First-principles data

Within PBEsol on r2SCAN geometries, Sn on Si's site in IrSi [Pnma] (rich limits set by the pure elements or spontaneous vacancies, ignoring other compounds) (remark: not checked against measurements) is found to have a solution energy (Ir-rich, Sn from bulk Sn) of 0.05 eV and a solution energy (Si-rich, Sn from bulk Sn) of 1.51 eV. Cr on Hf's site in HfC [Fm-3m] (rich limits set by the pure elements or spontaneous vacancies, ignoring other compounds) was studied in RPBE on r2SCAN geometries (remark: not checked against measurements), where its solution energy (Hf-rich, Cr from bulk Cr) equals 2.45 eV and its solution energy (C-rich, Cr from bulk Cr) equals 1.33 eV. an extra Ir atom in amorphous Na2Si2O5 (charge +3, Fermi level at mid-gap, mean over cells' lowest sites) was studied in DFT (r2SCAN) (remark: not checked against measurements; a learned potential made the glass), where its solution energy (against bulk Ir) equals 5.06 eV and its solution energy (against a free Ir atom) equals -2.05 eV. A substitutional indium impurity at the molybdenum site ($\mathrm{In_{Mo}}$) in dimolybdenum carbide [Pbcn] was studied in PBEsol on r2SCAN geometries (remark: not checked against measurements), where its solution energy (against bulk In and bulk Mo) equals 2.80 eV. Within PBEsol on r2SCAN geometries, a substitutional gold impurity at the tantalum site ($\mathrm{Au_{Ta}}$) in tantalum hemicarbide [P$\bar{3}$m1] (chemical potentials bounded by the elemental phases or spontaneous vacancy formation, competing compounds not considered) (remark: not checked against measurements) is found to have a solution energy (Ta-rich, Au from bulk Au) of 3.43 eV and a solution energy (C-rich, Au from bulk Au) of 2.43 eV. Within r2SCAN+rVV10 on rescaled r2SCAN geometries, B trapped at a vacancy of Al in TiAlN2 [I41/amd] (B next to 3 N, one Ti atom moved from its own site to a site of Al, including the vacancy's formation, B taken from α-rhombohedral B, removed Al referred to the pure element) (remark: not checked against measurements) is found to have a solution energy (without zero-point energy) of 2.74 eV. Within optB86b-vdW on r2SCAN geometries, a substitutional rhodium impurity at the nickel site ($\mathrm{Rh_{Ni}}$) in nickel monosilicide [Pnma] (chemical potentials bounded by the elemental phases or spontaneous vacancy formation, competing compounds not considered) (remark: not checked against measurements) is found to have a solution energy (Ni-rich, Rh from bulk Rh) of -0.55 eV and a solution energy (Si-rich, Rh from bulk Rh) of -1.53 eV. Within r2SCAN+rVV10 on rescaled r2SCAN geometries, a boron interstitial ($\mathrm{B_{i}}$) in pentatitanium trisilicide [P6$_3$/mcm] (lowest-energy site, B coordinated by 6 Ti, relative to α-rhombohedral B) (remark: not checked against measurements) is found to have a solution energy (without zero-point energy) of -1.11 eV. Within PBEsol on r2SCAN geometries, a substitutional nickel impurity at the phosphorus site ($\mathrm{Ni_{P}}$) in molybdenum phosphide [P$\bar{6}$m2] (chemical potentials bounded by the elemental phases or spontaneous vacancy formation, competing compounds not considered) (remark: not checked against measurements) is found to have a solution energy (Mo-rich, Ni from bulk Ni) of 1.09 eV and a solution energy (P-rich, Ni from bulk Ni) of 2.61 eV. Within PBEsol on rescaled r2SCAN geometries, a chlorine interstitial ($\mathrm{Cl_{i}}$) in ditungsten carbide [P$\bar{3}$1m] (lowest-energy site, Cl coordinated by 8 C and 6 W, Cl from HCl with H$_2$ as by-product) (remark: not checked against measurements) is found to have a solution energy (without zero-point energy) of 6.15 eV and a solution energy (with zero-point energy from r2SCAN) of 6.15 eV. an excess Rh atom in non-crystalline Si$_2$N$_2$O (total charge +1, E$_F$ halfway between the band edges, sample mean over cells with the metal at each cell's lowest-energy site) was studied in r2SCAN+rVV10 on r2SCAN geometries (remark: not checked against measurements; a learned potential made the glass; the guest binds to a flaw of the glass in some cells), where its solution energy (against bulk Rh) equals 2.98 eV and its solution energy (against a free Rh atom) equals -2.81 eV. Within optB86b-vdW on r2SCAN geometries, a substitutional hafnium impurity at the silicon site ($\mathrm{Hf_{Si}}$) in titanium disilicide [Cmcm] (lowest-energy inequivalent site, rich limits bounded by the elemental phases or spontaneous vacancy formation, competing compounds not considered) (remark: not checked against measurements) is found to have a solution energy (Ti-rich, Hf from bulk Hf) of 0.12 eV and a solution energy (Si-rich, Hf from bulk Hf) of 0.97 eV. Within RPBE on r2SCAN geometries, a substitutional calcium impurity at the tantalum site ($\mathrm{Ca_{Ta}}$) in tantalum nitride [P$\bar{6}$m2] (remark: not checked against measurements; a structure wasn't relaxed in its final electronic state) is found to have a solution energy (against bulk Ca and bulk Ta) of 2.78 eV. Within HSE06 on r2SCAN geometries, an interstitial Hf impurity in hydrogenated silicon nitride dielectric (amorphous SiN:H, [H] = 20 at.%) (total charge +4, E$_F$ halfway between the band edges, sample mean over cells with the metal at each cell's lowest-energy site) (remark: not checked against measurements; the glass is a bond-switching model) is found to have a solution energy (against a free Hf atom) of -2.48 eV. Within optB86b-vdW on r2SCAN geometries, an iridium interstitial ($\mathrm{Ir_{i}}$) in nickel disilicide [Fm$\bar{3}$m] (remark: not checked against measurements; it pushes an atom of Ni off its site) is found to have a solution energy (against bulk Ir) of 0.23 eV. Within RPBE on r2SCAN geometries, a substitutional calcium impurity at the silicon site ($\mathrm{Ca_{Si}}$) in rhodium silicide [Pnma] (remark: not checked against measurements) is found to have a solution energy (against bulk Ca and bulk Si) of 2.67 eV. A substitutional cadmium impurity at the tantalum site ($\mathrm{Cd_{Ta}}$) in tantalum carbide [Fm$\bar{3}$m] was studied in DFT (r2SCAN) (remark: not checked against measurements), where its solution energy (against bulk Cd and bulk Ta) equals 5.12 eV. Within r2SCAN+rVV10 on r2SCAN geometries, an excess Ni atom in non-crystalline HfAl$_2$O$_5$ (total charge +2, E$_F$ halfway between the band edges, sample mean over cells with the metal at each cell's lowest-energy site) (remark: not checked against measurements; a learned potential made the glass; the glass settled further in some cells) is found to have a solution energy (against bulk Ni) of 0.86 eV and a solution energy (against a free Ni atom) of -3.99 eV. K on Si's site in ZrSi2 [Cmcm] (the lowest of the inequivalent sites, rich limits set by the pure elements or spontaneous vacancies, ignoring other compounds) was studied in PBEsol on r2SCAN geometries (remark: not checked against measurements), where its solution energy (Zr-rich, K from bulk K) equals 3.22 eV and its solution energy (Si-rich, K from bulk K) equals 4.36 eV. Interstitial Nb in Ni2Si [Pnma] was studied in DFT (r2SCAN) (remark: not checked against measurements; the whole cell distorts, so it may depend on the cell's size; it pushes an atom of Ni off its site), where its solution energy (against bulk Nb) equals 3.71 eV. a single Ta atom inserted into an organosilicate glass network (SiCOH) with a 2:3 ratio of methyl groups to Si atoms (net charge 0, mean of per-cell minimum-energy sites) was studied in HSE06 on r2SCAN geometries (remark: not checked against measurements; the glass is a bond-switching model), where its solution energy (against a free Ta atom) equals -3.41 eV. an extra La atom in amorphous Ta50N32O18 (relaxed from the largest voids, mean over sites) was studied in DFT (r2SCAN) (remark: not checked against measurements; a learned potential made the glass; the glass settled further at some sites), where its solution energy (against bulk La) equals -2.35 eV. Within PBE0-D3(BJ) on r2SCAN+rVV10 geometries, one He atom in a-MgSiO$_3$ (lowest-energy site in one cell, centered 2.35 Å from the nearest atom of the pristine glass, shortest contact He–Mg 2.35 Å) (remark: not checked against measurements; a learned potential made the glass) is found to have a solution energy (from the free gas, negative if bound) of 0.03 eV. A substitutional scandium impurity at the iridium site ($\mathrm{Sc_{Ir}}$) in IrAl [Pm$\bar{3}$m] was studied in DFT (r2SCAN) (remark: not checked against measurements; the ideal crystal is unstable in this method; may not be converged with the cell's size), where its solution energy (against bulk Sc and bulk Ir) equals 1.89 eV.